Zn2SnO4 (P4122) with In on 12.5% of the Zn sites (3.1×10²¹ cm⁻³) (periodic array of neutral dopants, site beside 4 O, at the undoped r2SCAN lattice, site symmetry 2, no spin-orbit coupling) was studied in HSE06 on r²SCAN geometries (remark: this method missed its lab check; another form is close in energy, and other methods may prefer it), where its optical effective mass of the electrons equals 0.534 m_e and its unscreened plasma energy equals 2.82 eV.
An In atom (bonded to 5 O; 3.57 Å from the defect) at interstitial H (charge -1; as a hydroxyl; nearest metals Zn at 2.6 Å, In at 2.6 Å, Ga at 2.6 Å, Zn at 2.6 Å and Ga at 2.7 Å) in non-crystalline In–Ga–Zn oxide with [In]:[Ga]:[Zn] = 5:1:3 was studied in r²SCAN (remark: such values missed their lab check, which had only other elements; a learned potential made the glass; it may ionize in a larger cell; metals trap two of the electrons, and in HSE06 such forms are almost never as stable as charge +1; includes a lasting rearrangement of the glass; the sign means little, as η is near 1), where its quadrupole coupling C_Q of ¹¹⁵In equals -222 MHz and its field-gradient asymmetry η equals 0.97.
EtSH adsorbed on fluorinated MgO(111), with 13.1 bridging F per nm² (coverage 1.09 per nm², intact) was studied in r²SCAN+rVV10, where its shortest nonbonded distance from adsorbate H to surface Mg equals 3.42 Å.
a single Ag adatom on one-layer MoSe2 was studied in transition-state theory on HSE06//r²SCAN+rVV10 with r²SCAN+rVV10's prefactor (remark: the same calculation in r2SCAN+rVV10 missed its lab check on barriers; only a scale, as the barrier is under 3 kT), where its rate per path of hopping in the easiest direction (25 °C) equals 1.1e+11 s⁻¹, its rate per path of hopping in the easiest direction (100 °C) equals 1.7e+11 s⁻¹, its rate per path of hopping in the easiest direction (250 °C) equals 2.8e+11 s⁻¹ and its rate per path of hopping in the easiest direction (400 °C) equals 3.7e+11 s⁻¹.
Within r²SCAN on HSE06 geometries, the F–Y complex (F_O–Y_Zr) in HZO (HfZrO4) (space group Pc) (polar orthorhombic phase, Hf and Zr in alternate (001) planes, charge -1, spin 1/2, on the O site with 1 Hf and 2 Zr at a mean 2.11 Å, about C1 symmetry, nucleus: Zr with 7 O at 2.07 to 2.22 Å, 3.33 Å from the atom with the most spin) (remark: this charge is never the stable one) is found to have a net spin on the atom (in its Voronoi cell) of 0.107 electrons.
(CH3)2NNH2* → N(CH3)2* + NH2* on NH-precovered Ru(0001) (9.8 NH/nm²) (in-plane cell area 1.02 nm²) was studied in RPBE//rev-vdW-DF2 (remark: the layer rearranges into a higher form than its reference, and a lower one may exist), where its activation barrier from the adsorbed reactant equals 1.75 eV.
An O atom (neighbours Ga at 1.81 Å (which has 4 O), Zn at 1.88 Å (4 O), Zn at 1.95 Å (4 O)) in InGaZnO4 (amorphous, low density, 5.53 g/cm³) (defect-free, melt-quenched sample 6, broadened by 1 eV, energy scale aligned to the experimental peak of ZnO) was studied in r²SCAN with half a core hole (remark: such values missed their lab check; a learned potential made the glass), where its onset of the O K-edge absorption (where the cross-section reaches 0.25 Mb) equals 532.31 eV, its centroid of the O K-edge absorption (over 528 to 548 eV) equals 539.02 eV and its peak energy of the O K-edge absorption (the only peak) equals 536.5 eV.
Within optB88-vdW//rev-vdW-DF2, the reaction Ni(Cp)* + H* → Ni* + CpH* on Al-terminated NiAl(100) (remark: the same calculation in rev-vdW-DF2 missed its lab check; the saddle is only one stage's, and another may be higher; DFT didn't follow the whole path) is found to have an activation barrier from the separately adsorbed reactants of 1.26 eV.
The Mg–Si complex (Mg_Zr–Si_Zr) in baddeleyite (zirconia) (charge -2, C1 symmetry, local vibrational mode: the 2nd highest of 3, mainly a stretch of O-Si) was studied in HSE06 at r²SCAN's lattice (remark: its lab check passed, but had no case like this; the structure may be metastable in r2SCAN), where its harmonic wavenumber equals 910 cm-1.
Within ωB97X-D3(BJ), the post-reactive complex in the gas-phase reaction of MoH(O)2Cl with H2 to give MoH2(O)2 and HCl (spin multiplicity 1) is found to have a Mo-Cl distance (bond that the reaction breaks) of 2.67 Å, a Mo-Cl Mayer bond order (bond that the reaction breaks) of 0.39, a H-H distance (bond that the reaction breaks) of 2.44 Å, a H-H Mayer bond order (bond that the reaction breaks) of 0.00, a Mo-H distance (bond that the reaction forms) of 1.71 Å and a Mo-H Mayer bond order (bond that the reaction forms) of 0.91.
Within r²SCAN, Mg at the Ir(111)/TiN(111) coincidence interface with Ti-terminated TiN (solute replacing the most compressed Ir atom, one per 1.02 nm², 16:13 surface-cell coincidence, 13.9° rotation, strain on TiN 0.8% and 0.8%) (remark: not checked against measurements; an idealized interface, with no sites tried inside the TiN) is found to have a segregation energy from a substitutional site in bulk Ir (negative if bound) of 0.05 eV.
the gas-phase dissociative ionization e⁻ + Pt(CO)2(NMe3) → Pt(CO)2 + NMe3⁺ + 2 e⁻ was studied in ωB97M-V//ωB97X-D3(BJ) (remark: not checked against measurements), where its thermochemical threshold energy at 0 K equals 8.34 eV.